Simulation summary

SrIrF6 in R-3, No. 148 was studied in GGA-PBEsol, where its second-order elastic constant C13 equals 4.05 GPa, its second-order elastic constant C33 equals 21.17 GPa, its second-order elastic constant C44 equals 13.76 GPa, its largest local magnetic moment (spin contribution) equals 0.558 Bohr magnetons, its Poisson's ratio (Voigt–Reuss–Hill average) equals -0.114 and its polycrystalline longitudinal sound velocity equals 1.736 km s⁻¹. Within GGA-PBEsol, AuAg2Zn in P4/mmm, No. 123 is found to have a second-order elastic constant C13 of 114.4 GPa, a second-order elastic constant C33 of 159.1 GPa, a second-order elastic constant C44 of 44.61 GPa, a Poisson's ratio (Voigt–Reuss–Hill average) of 0.385, a polycrystalline longitudinal sound velocity of 3.744 km s⁻¹ and a transverse elastic wave velocity in the polycrystal of 1.618 km s⁻¹. Within GGA-PBEsol, LiZn2GaO4 in I-42m is found to have a second-order elastic constant C13 of 106.3 GPa, a second-order elastic constant C33 of 151.6 GPa, a second-order elastic constant C44 of 71.63 GPa, a Poisson's ratio (Voigt–Reuss–Hill average) of 0.338, a polycrystalline longitudinal sound velocity of 5.903 km s⁻¹ and a transverse elastic wave velocity in the polycrystal of 2.923 km s⁻¹. TiSiC2 in P-4m2, No. 115 was studied in DFT-LDA, where its second-order elastic constant C13 equals 146.4 GPa, its second-order elastic constant C33 equals 312.2 GPa, its second-order elastic constant C44 equals 48.08 GPa, its Poisson's ratio (Voigt–Reuss–Hill average) equals 0.366, its polycrystalline longitudinal sound velocity equals 8.722 km s⁻¹ and its transverse elastic wave velocity in the polycrystal equals 4.007 km s⁻¹. ReVS3Te in P3m1, No. 156 was studied in r2SCAN+D3(BJ), where its second-order elastic constant C13 equals 9.86 GPa, its second-order elastic constant C33 equals 54.35 GPa, its second-order elastic constant C44 equals 12.86 GPa, its largest local magnetic moment (spin contribution) equals 0.878 Bohr magnetons and its Poisson's ratio (Voigt–Reuss–Hill average) equals 0.306. Within SOGGA, NaCa2BiO in P4/mmm, No. 123 is found to have a second-order elastic constant C13 of 23.66 GPa, a second-order elastic constant C33 of 100.7 GPa, a second-order elastic constant C44 of 42.73 GPa, a Poisson's ratio (Voigt–Reuss–Hill average) of 0.184, a polycrystalline longitudinal sound velocity of 4.660 km s⁻¹ and a transverse elastic wave velocity in the polycrystal of 2.900 km s⁻¹. MgZn2In2O6 in R3m, No. 160 was studied in GGA-PBEsol, where its second-order elastic constant C13 equals 86.24 GPa, its second-order elastic constant C33 equals 195.3 GPa, its second-order elastic constant C44 equals 46.27 GPa, its Poisson's ratio (Voigt–Reuss–Hill average) equals 0.349, its polycrystalline longitudinal sound velocity equals 5.889 km s⁻¹ and its transverse elastic wave velocity in the polycrystal equals 2.838 km s⁻¹. Within GGA-PBEsol, Cd4ZnS3Se2 in R3m is found to have a second-order elastic constant C13 of 41.91 GPa, a second-order elastic constant C33 of 99.63 GPa, a second-order elastic constant C44 of 15.62 GPa, a Poisson's ratio (Voigt–Reuss–Hill average) of 0.359, a polycrystalline longitudinal sound velocity of 4.050 km s⁻¹ and a transverse elastic wave velocity in the polycrystal of 1.897 km s⁻¹. TaRuCoAl in P4mm, No. 99 was studied in GGA-PBEsol, where its second-order elastic constant C13 equals 147.1 GPa, its second-order elastic constant C33 equals 394.6 GPa, its second-order elastic constant C44 equals 89.06 GPa, its direction-averaged ωp equals 3.682 eV, its ab-plane unscreened plasma frequency equals 4.282 eV and its direction-averaged resistivity scaling figure of merit (ρ0λ) equals 13.65 10⁻¹⁶ Ω m². La2ZnO4 in I4/mmm, No. 139 was studied in GGA-PBEsol, where its second-order elastic constant C13 equals 63.88 GPa, its second-order elastic constant C33 equals 210.1 GPa, its second-order elastic constant C44 equals 39.82 GPa, its Poisson's ratio (Voigt–Reuss–Hill average) equals 0.315, its polycrystalline longitudinal sound velocity equals 5.607 km s⁻¹ and its transverse elastic wave velocity in the polycrystal equals 2.914 km s⁻¹. Eu2PdCuP2 in P-6m2, No. 187 was studied in GGA-PBEsol, where its second-order elastic constant C13 equals 54.97 GPa, its second-order elastic constant C33 equals 106.1 GPa, its second-order elastic constant C44 equals 48.93 GPa, its largest local magnetic moment (spin contribution) equals 6.681 Bohr magnetons, its Poisson's ratio (Voigt–Reuss–Hill average) equals 0.268 and its polycrystalline longitudinal sound velocity equals 4.501 km s⁻¹. BaZnPH in P3m1, No. 156 was studied in GGA-PBEsol, where its second-order elastic constant C13 equals 32.79 GPa, its second-order elastic constant C33 equals 75.93 GPa, its second-order elastic constant C44 equals 46.35 GPa, its Poisson's ratio (Voigt–Reuss–Hill average) equals 0.216, its polycrystalline longitudinal sound velocity equals 4.642 km s⁻¹ and its transverse elastic wave velocity in the polycrystal equals 2.794 km s⁻¹. Within GGA-PBEsol, ZnSnSe in P3m1, No. 156 is found to have a second-order elastic constant C13 of 46.52 GPa, a second-order elastic constant C33 of 94.30 GPa, a second-order elastic constant C44 of 32.53 GPa, a Poisson's ratio (Voigt–Reuss–Hill average) of 0.304, a polycrystalline longitudinal sound velocity of 3.734 km s⁻¹ and a transverse elastic wave velocity in the polycrystal of 1.980 km s⁻¹. VZr2Se6 in P-31m, No. 162 was studied in rVV10, where its second-order elastic constant C13 equals 18.03 GPa, its second-order elastic constant C33 equals 46.78 GPa, its second-order elastic constant C44 equals 11.32 GPa, its highest zone-center phonon frequency of the computed cell equals 246.9 1/cm, its largest local magnetic moment (spin contribution) equals 1.304 Bohr magnetons and its Poisson's ratio (Voigt–Reuss–Hill average) equals 0.272. Ti2AgCu in P4mm, No. 99 was studied in GGA-PBEsol, where its second-order elastic constant C13 equals 118.2 GPa, its second-order elastic constant C33 equals 181.9 GPa, its second-order elastic constant C44 equals 92.55 GPa, its Poisson's ratio (Voigt–Reuss–Hill average) equals 0.307, its polycrystalline longitudinal sound velocity equals 5.499 km s⁻¹ and its transverse elastic wave velocity in the polycrystal equals 2.901 km s⁻¹. Within HISS, Rh3NiGa2 in P-3m1 is found to have a second-order elastic constant C13 of 137.8 GPa, a second-order elastic constant C33 of 386.8 GPa, a second-order elastic constant C44 of 99.98 GPa, a largest local magnetic moment (spin contribution) of 1.483 Bohr magnetons, a Poisson's ratio (Voigt–Reuss–Hill average) of 0.287 and a polycrystalline longitudinal sound velocity of 5.828 km s⁻¹. Li4BaN2 in I41/amd, No. 141 was studied in GGA-PBEsol, where its second-order elastic constant C13 equals 23.98 GPa, its second-order elastic constant C33 equals 124.2 GPa, its second-order elastic constant C44 equals 10.62 GPa, its Poisson's ratio (Voigt–Reuss–Hill average) equals 0.320, its polycrystalline longitudinal sound velocity equals 5.091 km s⁻¹ and its transverse elastic wave velocity in the polycrystal equals 2.619 km s⁻¹. Within rVV10, AsAt3 in R-3, No. 148 is found to have a second-order elastic constant C13 of 11.25 GPa, a second-order elastic constant C33 of 27.85 GPa, a second-order elastic constant C44 of 8.32 GPa and a Poisson's ratio (Voigt–Reuss–Hill average) of 0.279. Hf2CTe in R-3m was studied in GGA-PBEsol, where its second-order elastic constant C13 equals 96.38 GPa, its second-order elastic constant C33 equals 278.5 GPa, its second-order elastic constant C44 equals 86.51 GPa, its direction-averaged ωp equals 3.257 eV, its ab-plane unscreened plasma frequency equals 3.752 eV and its in-plane ρ0 × λ (⊥ c) equals 17.93 10⁻¹⁶ Ω m². Within rev-vdW-DF2, LaPdTe in P-6m2, No. 187 is found to have a second-order elastic constant C13 of 49.33 GPa, a second-order elastic constant C33 of 98.07 GPa, a second-order elastic constant C44 of 41.41 GPa, a Poisson's ratio (Voigt–Reuss–Hill average) of 0.306, a polycrystalline longitudinal sound velocity of 4.003 km s⁻¹ and a transverse elastic wave velocity in the polycrystal of 2.116 km s⁻¹. Li2Ta2SeS3 in P3m1, No. 156 was studied in GGA-PBEsol, where its second-order elastic constant C13 equals 41.20 GPa, its second-order elastic constant C33 equals 130.3 GPa, its second-order elastic constant C44 equals 50.99 GPa, its Poisson's ratio (Voigt–Reuss–Hill average) equals 0.214, its polycrystalline longitudinal sound velocity equals 4.841 km s⁻¹ and its transverse elastic wave velocity in the polycrystal equals 2.921 km s⁻¹. Within GGA-PBEsol, LiRhSe2 in P-3m1, No. 164 is found to have a second-order elastic constant C13 of 36.92 GPa, a second-order elastic constant C33 of 60.71 GPa, a second-order elastic constant C44 of 31.82 GPa, a Poisson's ratio (Voigt–Reuss–Hill average) of 0.258, a polycrystalline longitudinal sound velocity of 4.132 km s⁻¹ and a transverse elastic wave velocity in the polycrystal of 2.361 km s⁻¹. PbHg2ZnS4 in I-42m, No. 121 was studied in GGA-PBEsol, where its second-order elastic constant C13 equals 50.34 GPa, its second-order elastic constant C33 equals 55.60 GPa, its second-order elastic constant C44 equals 11.83 GPa, its Poisson's ratio (Voigt–Reuss–Hill average) equals 0.432, its polycrystalline longitudinal sound velocity equals 3.187 km s⁻¹ and its transverse elastic wave velocity in the polycrystal equals 1.102 km s⁻¹. Within GGA-PBEsol, CsMgSb in P4/nmm is found to have a second-order elastic constant C13 of 11.54 GPa, a second-order elastic constant C33 of 26.03 GPa, a second-order elastic constant C44 of 8.24 GPa, a Poisson's ratio (Voigt–Reuss–Hill average) of 0.236, a polycrystalline longitudinal sound velocity of 2.880 km s⁻¹ and a transverse elastic wave velocity in the polycrystal of 1.694 km s⁻¹. ScB2 in P6/mmm, No. 191 (lattice parameters set to AlB2 values) was studied in GGA-PBEsol, where its second-order elastic constant C13 equals 190.4 GPa, its second-order elastic constant C33 equals 569.5 GPa, its second-order elastic constant C44 equals 300.8 GPa, its Poisson's ratio (Voigt–Reuss–Hill average) equals 0.174, its polycrystalline longitudinal sound velocity equals 12.80 km s⁻¹ and its transverse elastic wave velocity in the polycrystal equals 8.038 km s⁻¹. MgZnHg2S4 in I-42m, No. 121 was studied in GGA-PBEsol, where its second-order elastic constant C13 equals 55.89 GPa, its second-order elastic constant C33 equals 75.02 GPa, its second-order elastic constant C44 equals 28.46 GPa, its Poisson's ratio (Voigt–Reuss–Hill average) equals 0.361, its polycrystalline longitudinal sound velocity equals 3.996 km s⁻¹ and its transverse elastic wave velocity in the polycrystal equals 1.861 km s⁻¹. FeNiF6 in R-3, No. 148 was studied in GGA-PBEsol, where its second-order elastic constant C13 equals 28.22 GPa, its second-order elastic constant C33 equals 112.8 GPa, its second-order elastic constant C44 equals 46.33 GPa, its largest local magnetic moment (spin contribution) equals 3.448 Bohr magnetons, its Poisson's ratio (Voigt–Reuss–Hill average) equals 0.106 and its polycrystalline longitudinal sound velocity equals 4.358 km s⁻¹. Within GGA-PBEsol, Cu3Al3SiSe8 in P-4, No. 81 is found to have a second-order elastic constant C13 of 50.19 GPa, a second-order elastic constant C33 of 83.24 GPa, a second-order elastic constant C44 of 40.43 GPa, a Poisson's ratio (Voigt–Reuss–Hill average) of 0.295, a polycrystalline longitudinal sound velocity of 4.524 km s⁻¹ and a transverse elastic wave velocity in the polycrystal of 2.439 km s⁻¹. Within GAM, Cs4HgP2 in R-3m, No. 166 is found to have a second-order elastic constant C13 of 6.18 GPa, a second-order elastic constant C33 of 27.17 GPa, a second-order elastic constant C44 of 4.10 GPa, a Poisson's ratio (Voigt–Reuss–Hill average) of 0.315, a polycrystalline longitudinal sound velocity of 2.194 km s⁻¹ and a transverse elastic wave velocity in the polycrystal of 1.141 km s⁻¹. MgZn4S5 in I-4, No. 82 was studied in GGA-PBEsol, where its second-order elastic constant C13 equals 62.00 GPa, its second-order elastic constant C33 equals 98.26 GPa, its second-order elastic constant C44 equals 41.89 GPa, its Poisson's ratio (Voigt–Reuss–Hill average) equals 0.322, its polycrystalline longitudinal sound velocity equals 5.520 km s⁻¹ and its transverse elastic wave velocity in the polycrystal equals 2.826 km s⁻¹. Within GGA-PBEsol, MoAu3 in R-3m, No. 166 is found to have a second-order elastic constant C13 of 147.8 GPa, a second-order elastic constant C33 of 281.8 GPa, a second-order elastic constant C44 of 40.03 GPa, a Poisson's ratio (Voigt–Reuss–Hill average) of 0.429, a polycrystalline longitudinal sound velocity of 3.714 km s⁻¹ and a transverse elastic wave velocity in the polycrystal of 1.311 km s⁻¹. Ba2MgS2I2 in I4/mmm, No. 139 was studied in GGA-PBEsol, where its second-order elastic constant C13 equals 17.82 GPa, its second-order elastic constant C33 equals 54.00 GPa, its second-order elastic constant C44 equals 13.18 GPa, its Poisson's ratio (Voigt–Reuss–Hill average) equals 0.269, its polycrystalline longitudinal sound velocity equals 3.599 km s⁻¹ and its transverse elastic wave velocity in the polycrystal equals 2.025 km s⁻¹.